Calculated properties

- Au<sub>6</sub>CSi<sub>2</sub> (P-62m, #189), at p = 4 GPa: PBE+D3 electronic density of states near the Fermi level (within about 0.2 eV) 0.378 states/eV per atom
- MnZn (Pm-3m, #221): DFT (PBE) electronic density of states near the Fermi level (within about 0.2 eV) 0.501 states/eV per atom, average electron speed at the Fermi level 3.172 10⁵ m/s, spin polarization ratio near the Fermi energy -32.74 %, highest spin moment of any atom 2.822 μ_B [measured: Mn0.50Zn0.50 (alloy, β1, CsCl type, Pm-3m): ordered moment = 3.4 μB (for Mn, canted, total Mn moment, neutron diffraction)]
- Ni<sub>2</sub>SeTe, two-dimensional structure, uniaxial ε = -1.2% along the shortest lattice translation: DFT (PBEsol) electronic density of states near the Fermi level (within about 0.2 eV) 0.899 states/eV per atom, strain-induced change in total energy 0.824 meV atom⁻¹, uniaxial membrane stress (negative in compression) -0.515 N/m
- MoTi (Cmmm, #65): revTPSS electronic density of states near the Fermi level (within about 0.2 eV) 1.066 states/eV per atom, average electron speed at the Fermi level 4.881 10⁵ m/s
- NiPtV (Pmmm, #47): DFT (PBEsol) electronic density of states near the Fermi level (within about 0.2 eV) 0.799 states/eV per atom, VRH shear modulus G 115.7 GPa, Hill-averaged Young's modulus 302.1 GPa
- C<sub>2</sub>HfTa (P-4m2, #115), (100) biaxial strain, ε<sub>∥</sub> = +2%, ε<sub>⊥</sub> = 0: DFT (PBE) electronic density of states near the Fermi level (within about 0.2 eV) 0.339 states/eV per atom, average electron speed at the Fermi level 5.831 10⁵ m/s
- AlTiO3 (P3m1), at 4.5 GPa: DFT (PBEsol) electronic density of states near the Fermi level (within about 0.2 eV) 0.219 states/eV per atom, spin polarization ratio near the Fermi energy 82.65 %, highest spin moment of any atom 0.809 μ_B
- HfTe2 (P-3m1), at 6 GPa: LDA (VWN) electronic density of states near the Fermi level (within about 0.2 eV) 0.340 states/eV per atom, average electron speed at the Fermi level 6.360 10⁵ m/s
- dyscrasite (Ag<sub>3</sub>Sb) (Pmm2, #25), biaxially strained by +1% in the (001) plane: DFT (PBEsol) electronic density of states near the Fermi level (within about 0.2 eV) 0.282 states/eV per atom, average electron speed at the Fermi level 9.595 10⁵ m/s, strain-induced change in total energy 1.113 meV atom⁻¹, mean in-plane stress (negative in compression) 0.960 GPa
- Ga<sub>2</sub>Ge<sub>2</sub>Te<sub>5</sub> (P-3m1, #164), biaxially strained by +2% in the (0001) plane: rev-vdW-DF2 (remark: doubtful) electronic density of states near the Fermi level (within about 0.2 eV) 0.393 states/eV per atom, strain-induced change in total energy 4.649 meV atom⁻¹
- CrB4 (Immm), +2% biaxial strain in the (010) plane: DFT (PBEsol) electronic density of states near the Fermi level (within about 0.2 eV) 0.114 states/eV per atom, strain-induced change in total energy 13.56 meV atom⁻¹, mean in-plane stress (negative in compression) 14.92 GPa
- SiTiY (P4/nmm, #129): PBEsol+U electronic density of states near the Fermi level (within about 0.2 eV) 1.089 states/eV per atom, highest spin moment of any atom 0.000 μ_B
- CoFe<sub>2</sub>Mn (R3m, #160), biaxially strained by -0.5% in the (0001) plane: DFT (PBE) (remark: doubtful) electronic density of states near the Fermi level (within about 0.2 eV) 1.431 states/eV per atom, average electron speed at the Fermi level 2.471 10⁵ m/s, spin polarization ratio near the Fermi energy -5.79 %, highest spin moment of any atom 2.155 μ_B, strain-induced change in total energy 0.818 meV atom⁻¹, mean in-plane stress (negative in compression) -1.956 GPa
- Nb3Rh (Pm-3n), -1.6% biaxial strain in the (001) plane: DFT (PBEsol) electronic density of states near the Fermi level (within about 0.2 eV) 0.796 states/eV per atom, strain-induced change in total energy 14.48 meV atom⁻¹, mean in-plane stress (negative in compression) -8.031 GPa
- ScPt3 (Pm-3m), on the lattice of ScGa3: DFT (PBE) electronic density of states near the Fermi level (within about 0.2 eV) 0.814 states/eV per atom, average electron speed at the Fermi level 3.519 10⁵ m/s, VRH shear modulus G 63.37 GPa, Hill-averaged Young's modulus 162.3 GPa, C11 189.4 GPa, C12 90.39 GPa
- Hf3TiN4 (Pm-3m), on the lattice of Hf3ZrN4: DFT (PBEsol) electronic density of states near the Fermi level (within about 0.2 eV) 0.390 states/eV per atom
- NaCl-type yttrium arsenide: DFT (PBEsol) electronic density of states near the Fermi level (within about 0.2 eV) 0.117 states/eV per atom, VRH shear modulus G 54.38 GPa, Hill-averaged Young's modulus 133.9 GPa, C11 200.6 GPa, C12 24.01 GPa, C44 38.89 GPa
- CoGe<sub>2</sub>Ni (Pmn2<sub>1</sub>, #31): DFT (PBE) electronic density of states near the Fermi level (within about 0.2 eV) 0.358 states/eV per atom
- B2 ruthenium aluminide, (111) biaxial strain, ε<sub>∥</sub> = +1.5%, ε<sub>⊥</sub> = 0: TPSS electronic density of states near the Fermi level (within about 0.2 eV) 0.814 states/eV per atom, average electron speed at the Fermi level 5.416 10⁵ m/s
- HfMoNb2N4 (Pmm2): DFT (PBE) electronic density of states near the Fermi level (within about 0.2 eV) 0.182 states/eV per atom
- Cs2LiMnF6 (Fm-3m): r2SCAN+rVV10 electronic density of states near the Fermi level (within about 0.2 eV) 0.481 states/eV per atom, spin polarization ratio near the Fermi energy 100 %, highest spin moment of any atom 3.760 μ_B
- CGeSn<sub>2</sub> (P6<sub>3</sub>mc, #186), (0001) biaxial strain, ε<sub>∥</sub> = +2%, ε<sub>⊥</sub> = 0: r2SCAN meta-GGA electronic density of states near the Fermi level (within about 0.2 eV) 0.150 states/eV per atom
- Al<sub>3</sub>Co<sub>2</sub>Cu (C2/m, #12), biaxially strained by -1.2% in the (001) plane: DFT (PBE) electronic density of states near the Fermi level (within about 0.2 eV) 0.608 states/eV per atom, spin polarization ratio near the Fermi energy -27.10 %, highest spin moment of any atom 0.562 μ_B, strain-induced change in total energy 3.104 meV atom⁻¹, mean in-plane stress (negative in compression) -3.240 GPa
- Hf2Zr2C3N (R3m), -0.75% uniaxial strain along [0001]: r2SCAN meta-GGA electronic density of states near the Fermi level (within about 0.2 eV) 0.144 states/eV per atom
- CSiTaV (R3m, #160), under uniaxial strain of +2% in the [0001] direction: DFT (PBE) electronic density of states near the Fermi level (within about 0.2 eV) 0.916 states/eV per atom, average electron speed at the Fermi level 3.370 10⁵ m/s, strain-induced change in total energy 2.690 meV atom⁻¹, uniaxial stress (tension positive) 3.613 GPa
- rhombohedral bismuth (R-3m, #166), at p = 3 GPa: DFT (PBE) (remark: doubtful) electronic density of states near the Fermi level (within about 0.2 eV) 0.064 states/eV per atom, free-carrier plasma energy averaged over all directions 2.210 eV, ħω_p,ab 2.412 eV, intraband plasma energy for polarisation parallel to the c axis 1.738 eV, orientationally averaged ρλ figure of merit 85.07 10⁻¹⁶ Ω m², basal-plane ρλ 73.96 10⁻¹⁶ Ω m²
- trivanadium tetrasulfide (C2/m, #12): r2SCAN meta-GGA electronic density of states near the Fermi level (within about 0.2 eV) 0.284 states/eV per atom, spin polarization ratio near the Fermi energy 23.52 %, highest spin moment of any atom 1.837 μ_B
- RuFe6 (C2/m), +3% uniaxial strain along [010], other dimensions held: DFT-LDA electronic density of states near the Fermi level (within about 0.2 eV) 0.998 states/eV per atom, spin polarization ratio near the Fermi energy 26.60 %, highest spin moment of any atom 2.355 μ_B
- MoReS<sub>2</sub>Se<sub>2</sub>, two-dimensional structure, uniaxial strain of +3% in the sheet plane, transverse to the shortest primitive vector: DFT (PBEsol) electronic density of states near the Fermi level (within about 0.2 eV) 0.468 states/eV per atom, strain-induced change in total energy 6.607 meV atom⁻¹, uniaxial membrane stress (negative in compression) 2.427 N/m
- PdSi<sub>2</sub> (P6<sub>3</sub>/mmc, #194): DFT (PBE) electronic density of states near the Fermi level (within about 0.2 eV) 0.434 states/eV per atom
- TaVSe5 (I4mm): RPBE electronic density of states near the Fermi level (within about 0.2 eV) 0.654 states/eV per atom
- HfN<sub>2</sub>Ta (P-6m2, #187), at the lattice parameters of HfMoN<sub>2</sub>: WC electronic density of states near the Fermi level (within about 0.2 eV) 0.427 states/eV per atom, average electron speed at the Fermi level 3.842 10⁵ m/s